Relaxed structures from a DFT study of the ligand transfer F* + NbCl5 → Cl* + NbFCl4, which hands Cl to a top Si atom (originally bonded to 3 O and 1 F) on amorphous SiO2 with 4.1 F per nm²

They can include metastable forms and reference structures, such as a clean host or a free molecule. Learned potentials proposed many of the starting structures, and made any amorphous part.

A slab (Cl5F6H6NbO54Si29), relaxed in r2SCAN+rVV10 with the first 43 atoms held:
101
Lattice="12.0481 0 0 -0.1842 12.0409 0 0 0 27.5" pbc="T T F"
H 6.495 8.504 6
H 1.397 2.37 6.221
H 5.891 4.253 6.189
H 11.44 11.547 6.235
O 0.269 11.591 6.618
O 0.771 2.226 6.933
O 8.161 3.645 7.092
H 10.633 4.226 7.212
Si 6.606 3.958 7.436
Si 6.571 8.685 7.449
Si 0.771 0.764 7.654
O 7.192 10.182 7.743
H 2.94 4.14 7.884
Si 9.444 3.98 8.027
O 5.941 2.668 8.148
O 7.549 7.546 8.092
O 5.076 8.57 8.086
O 2.237 0.405 8.21
O 6.488 5.182 8.481
O 9.145 0.083 8.704
O 11.695 0.874 8.784
O 9.067 5.368 8.81
O 3.884 10.753 8.875
O 9.703 2.679 8.951
Si 7.654 6.183 8.968
Si 7.948 10.878 9
Si 3.326 0.06 9.347
Si 10.2 1.178 9.301
Si 2.994 4.342 9.335
Si 4.285 9.267 9.312
Si 5.335 2.545 9.649
O 8.806 9.659 9.647
O 4.435 1.199 9.654
O 2.707 5.875 9.705
O 2.968 8.441 9.835
O 4.384 3.811 9.963
O 1.833 3.47 10.075
O 6.863 11.426 10.101
O 7.36 6.45 10.524
O 5.329 9.28 10.562
Si 2.962 7.071 10.73
O 2.308 11.819 10.685
O 6.532 2.605 10.753
O 10.305 1.111 10.919
Si 9.233 9.623 11.226
O 11.587 3.354 11.391
O 4.441 6.92 11.377
Si 1.155 3.302 11.524
O 8.932 3.24 11.63
O 9.224 8.067 11.609
O 10.669 10.273 11.577
Si 7.013 11.51 11.711
Si 10.338 2.456 11.842
O 1.751 7.09 11.804
Si 7.991 7.056 11.887
Si 5.262 8.244 11.855
Si 7.549 2.476 11.969
O 7.847 0.888 12.122
O 1.631 1.886 12.117
O 8.084 10.368 12.11
Si 2.109 0.345 12.16
O 1.567 4.548 12.47
O 6.699 7.843 12.484
O 5.608 11.359 12.482
O 0.682 11.507 12.712
Si 1.052 6.04 12.833
O 11.475 6.133 12.75
O 8.714 5.997 12.874
O 4.344 8.857 13.026
Si 11.349 10.729 12.989
O 3.424 0.287 13.108
O 10.438 2.076 13.406
O 7.021 2.94 13.424
Si 10.134 6.092 13.671
Si 4.664 11.868 13.715
O 10.254 11.577 13.846
O 11.639 9.396 13.855
O 1.558 6.388 14.321
Si 9.931 0.942 14.424
O 5.662 0.982 14.495
F 10.195 4.778 14.537
O 10.134 7.375 14.649
Si 4.189 9.117 14.608
Si 6.972 1.902 14.678
O 8.362 1.049 14.791
O 4.402 10.699 14.801
O 2.749 8.629 15.117
Si 11.092 8.581 15.139
Cl 1.298 2.716 15.255
F 5.3 8.337 15.398
Si 1.751 7.432 15.531
F 10.685 1.198 15.811
F 6.809 2.725 15.997
O 0.316 8.029 15.957
F 10.241 9.505 16.075
Cl 1.108 11.647 16.07
F 2.353 6.661 16.753
Nb 0.69 1.575 17.196
Cl 11.475 3.415 17.775
Cl 2.521 1.9 18.436
Cl 11.469 0.274 18.612

A slab (Cl5F6H6NbO54Si29), relaxed in r2SCAN+rVV10 with the first 43 atoms held:
101
Lattice="12.0481 0 0 -0.1842 12.0409 0 0 0 27.5" pbc="T T F"
H 6.495 8.504 6
H 1.397 2.37 6.221
H 5.891 4.253 6.189
H 11.44 11.547 6.235
O 0.269 11.591 6.618
O 0.771 2.226 6.933
O 8.161 3.645 7.092
H 10.633 4.226 7.212
Si 6.606 3.958 7.436
Si 6.571 8.685 7.449
Si 0.771 0.764 7.654
O 7.192 10.182 7.743
H 2.94 4.14 7.884
Si 9.444 3.98 8.027
O 5.941 2.668 8.148
O 7.549 7.546 8.092
O 5.076 8.57 8.086
O 2.237 0.405 8.21
O 6.488 5.182 8.481
O 9.145 0.083 8.704
O 11.695 0.874 8.784
O 9.067 5.368 8.81
O 3.884 10.753 8.875
O 9.703 2.679 8.951
Si 7.654 6.183 8.968
Si 7.948 10.878 9
Si 3.326 0.06 9.347
Si 10.2 1.178 9.301
Si 2.994 4.342 9.335
Si 4.285 9.267 9.312
Si 5.335 2.545 9.649
O 8.806 9.659 9.647
O 4.435 1.199 9.654
O 2.707 5.875 9.705
O 2.968 8.441 9.835
O 4.384 3.811 9.963
O 1.833 3.47 10.075
O 6.863 11.426 10.101
O 7.36 6.45 10.524
O 5.329 9.28 10.562
Si 2.962 7.071 10.73
O 2.308 11.819 10.685
O 6.532 2.605 10.753
O 10.298 1.099 10.918
Si 9.241 9.622 11.225
O 11.589 3.331 11.378
O 4.432 6.922 11.39
Si 1.155 3.299 11.524
O 8.938 3.232 11.635
O 9.221 8.065 11.609
O 10.684 10.255 11.583
Si 7.018 11.507 11.711
Si 10.341 2.44 11.85
O 1.721 7.104 11.764
Si 7.982 7.062 11.887
Si 5.256 8.248 11.859
Si 7.55 2.477 11.971
O 7.838 0.888 12.123
O 1.647 1.896 12.143
O 8.096 10.372 12.108
Si 2.117 0.349 12.163
O 1.544 4.563 12.457
O 6.694 7.854 12.483
O 5.614 11.337 12.485
O 11.433 6.123 12.681
O 0.692 11.513 12.734
Si 1.008 6.054 12.776
O 8.689 6.009 12.889
O 4.338 8.851 13.039
Si 11.35 10.735 12.995
O 3.433 0.282 13.112
O 10.464 2.069 13.409
O 7.023 2.945 13.424
Si 10.127 6.085 13.65
Si 4.678 11.863 13.715
O 10.253 11.579 13.839
O 11.662 9.414 13.882
O 1.476 6.47 14.256
O 5.684 0.971 14.49
Si 9.967 0.95 14.463
F 10.2 4.769 14.508
O 10.183 7.356 14.645
Si 4.223 9.111 14.622
Si 6.992 1.903 14.677
O 8.381 1.061 14.787
Cl 4.058 4.489 14.822
O 4.398 10.699 14.808
Si 11.107 8.578 15.147
O 2.807 8.594 15.184
F 5.363 8.357 15.394
Si 1.739 7.438 15.496
F 10.732 1.176 15.813
Cl 1.112 3.634 15.792
F 6.814 2.717 16.001
O 0.343 8.064 15.99
F 10.238 9.481 16.085
F 2.316 6.523 16.663
Nb 3.13 3.958 16.904
Cl 3.798 1.84 17.169
Cl 4.87 5.137 17.847
Cl 1.915 4.312 18.828

A slab (Cl5F6H6NbO54Si29), relaxed in r2SCAN+rVV10 with the first 43 atoms held:
101
Lattice="12.0481 0 0 -0.1842 12.0409 0 0 0 27.5" pbc="T T F"
H 6.495 8.504 6
H 1.397 2.37 6.221
H 5.891 4.253 6.189
H 11.44 11.547 6.235
O 0.269 11.591 6.618
O 0.771 2.226 6.933
O 8.161 3.645 7.092
H 10.633 4.226 7.212
Si 6.606 3.958 7.436
Si 6.571 8.685 7.449
Si 0.771 0.764 7.654
O 7.192 10.182 7.743
H 2.94 4.14 7.884
Si 9.444 3.98 8.027
O 5.941 2.668 8.148
O 7.549 7.546 8.092
O 5.076 8.57 8.086
O 2.237 0.405 8.21
O 6.488 5.182 8.481
O 9.145 0.083 8.704
O 11.695 0.874 8.784
O 9.067 5.368 8.81
O 3.884 10.753 8.875
O 9.703 2.679 8.951
Si 7.654 6.183 8.968
Si 7.948 10.878 9
Si 3.326 0.06 9.347
Si 10.2 1.178 9.301
Si 2.994 4.342 9.335
Si 4.285 9.267 9.312
Si 5.335 2.545 9.649
O 8.806 9.659 9.647
O 4.435 1.199 9.654
O 2.707 5.875 9.705
O 2.968 8.441 9.835
O 4.384 3.811 9.963
O 1.833 3.47 10.075
O 6.863 11.426 10.101
O 7.36 6.45 10.524
O 5.329 9.28 10.562
Si 2.962 7.071 10.73
O 2.308 11.819 10.685
O 6.532 2.605 10.753
O 10.303 1.108 10.919
Si 9.233 9.624 11.226
O 11.585 3.347 11.387
O 4.44 6.92 11.378
Si 1.152 3.299 11.522
O 8.933 3.237 11.633
O 9.224 8.067 11.608
O 10.668 10.272 11.58
Si 7.014 11.509 11.711
O 1.751 7.089 11.804
Si 10.338 2.449 11.85
Si 7.991 7.057 11.886
Si 5.263 8.244 11.854
Si 7.549 2.475 11.97
O 7.843 0.887 12.121
O 1.632 1.886 12.118
O 8.083 10.366 12.11
Si 2.108 0.345 12.16
O 1.56 4.544 12.472
O 6.7 7.843 12.485
O 5.608 11.354 12.481
O 11.474 6.136 12.748
O 0.681 11.51 12.716
Si 1.05 6.039 12.831
O 8.712 5.997 12.874
O 4.346 8.857 13.027
Si 11.341 10.741 12.993
O 3.422 0.281 13.11
O 10.45 2.077 13.412
O 7.012 2.942 13.421
Si 10.132 6.096 13.669
Si 4.666 11.866 13.712
O 10.251 11.587 13.848
O 11.643 9.411 13.864
O 1.556 6.384 14.32
O 5.661 0.982 14.494
Si 9.949 0.956 14.459
F 10.199 4.79 14.545
O 10.132 7.384 14.642
Si 4.192 9.116 14.608
Si 6.975 1.901 14.675
O 8.362 1.057 14.784
O 4.402 10.699 14.803
O 2.753 8.626 15.117
Si 11.092 8.585 15.137
Cl 1.722 2.655 15.278
F 5.303 8.338 15.401
Si 1.751 7.431 15.527
F 10.689 1.201 15.826
F 6.799 2.725 15.994
O 0.318 8.031 15.953
F 10.248 9.504 16.085
Cl 1.223 11.576 16.054
F 2.35 6.659 16.752
Nb 1.773 1.448 17.274
Cl 3.941 1.946 17.626
Cl 0.279 2.916 18.154
Cl 1.615 0.16 19.193
